* CrTiZrN3 in Imm2: MACE-MPA-0 (machine-learned potential) formation enthalpy -1.26 eV/atom
* HfZrTiGeO8 in I-4: DFT-r2SCAN (remark: doubtful: it includes the strain energy of another functional's geometry) formation enthalpy -3.23 eV/atom